Calculated properties

Formula, Symmetry, Case, Method, Remark, Result
orthorhombic BeSiP₂, Pna2₁, -, r²SCAN, -, shear modulus G 75 GPa; Young's modulus 180 GPa
orthorhombic SnGeClF₃, Aem2, -, r²SCAN+rVV10, -, crystallographic density D_x 4.17 g/cm^3; decomposition energy ΔE_d (compound minus competing phases) 47 meV/atom; cohesive energy (E_coh) 3.93 eV per atom
(111)-oriented tetragonal Hf₂NiRuSb₂ surface, I4̄2d, spin-unpolarized, r²SCAN, may be polar, γ_surf 1.89 J m-2
(102)-oriented tetragonal BaLa₂CdSe₅ surface, I4/mcm, -, r²SCAN+rVV10, -, γ_surf 0.65 J m-2
LuAsO4, I41/amd, "ion: H, by: interstitial, directions: 1", "a search for hops corrected in HSE06 (with a learned potential, which alone relaxed some or all structures)", -, HSE06 diffusion barrier for interstitial hydrogen along the most favourable path 0.27 eV
HfMn2Pt3Sb3, Imm2, -, r²SCAN, -, formation energy -0.75 eV per atom
monoclinic Rb₂ZrSb₂Te₆, C2/m, -, r²SCAN+rVV10, -, mean atomic volume 38.2 A^3/atom
Na3As, P63cm, (11-20) surface, r²SCAN+rVV10, -, γ_surf 0.41 J m-2
NbRuBi, F-43m, -, "the study of doping limits (r²SCAN, against HSE06's band edges)", -, p-type doping limit relative to the valence band maximum 0.02 eV; n-type doping limit below the CBM -0.03 eV
(202̄3)-oriented hexagonal CaAs₂O₆ surface, P6₃/mcm, -, r²SCAN, -, γ_surf 0.97 J m-2
Cs2RbAl2AsSe3, Pnma, (101) surface, r²SCAN+rVV10, -, ionisation energy I at the semilocal level 2.91 eV; EA (semi-local DFT) 0.61 eV
orthorhombic WFe₃₉Co₂Si₁₂As₄, Cmm2, -, r²SCAN, -, crystallographic density D_x 7.39 g/cm^3; decomposition energy ΔE_d (compound minus competing phases) 52 meV/atom; cohesive energy (E_coh) 4.76 eV per atom; D(E_F) 0.60 per eV per atom
rhombohedral InSiS₃, R3̄, -, HSE06, -, computed band gap 2.21 eV
(001)-oriented orthorhombic PtSbAs surface, Pbca, -, r²SCAN+rVV10, -, WF 4.89 eV
cubic Mg₃ZnTe₄, P4̄3m, -, HSE06, -, computed min. direct gap 2.82 eV; computed band gap with SOC 2.52 eV
rhombohedral BaMg₂(AsO₄)₂, R3̄, -, r²SCAN, -, crystallographic density D_x 4.55 g/cm^3; decomposition energy ΔE_d (compound minus competing phases) -21 meV/atom; cohesive energy (E_coh) 4.96 eV per atom
(111)-oriented cubic Ni₁₂Ga₄B surface, Im3̄m, -, r²SCAN, "on the B side of (111), O next to B, H to B and Ni", activation barrier E_a for H₂O(ads) dissociation calculated with the r2SCAN functional 0.32 eV; energy of the H₂O dissociation transition state with the r2SCAN functional -0.2 eV
(310)-oriented tetragonal In₄Al₅Sb₉ surface, I4̄m2, -, r²SCAN+rVV10, may be polar, γ_surf 0.81 J m-2
monoclinic GaRuO₄, P2₁/c, -, HSE06, -, computed min. direct gap 1.78 eV
Ta3MoS8, Cm, -, r²SCAN+rVV10, the magnetic order is undecided, maximum on-site magnetic moment 0.22 μB; magnetization 0.05 T; abs((N_↑ − N_↓)/(N_↑ + N_↓)) at E_F 38 %; magnetic energy difference ΔE = E_other − E_FM (lowest-energy other order) 1 meV per magnetic atom
K15Sc7Ir8O30, Cm, -, HSE06, -, formation energy -1.84 eV per atom
Ni2Pt3, P-1, -, r²SCAN, -, mean atomic volume 13.8 A^3/atom
monoclinic Sn₃S₄, P2₁, -, r²SCAN+rVV10, -, formation energy -0.42 eV per atom
monoclinic CaLu₂ZrTe₆, C2/m, -, HSE06 with spin-orbit coupling, -, HSE06 direct–fundamental gap difference including SOC 0.60 eV; spin–orbit lowering of the HSE06 gap E_g 0.33 eV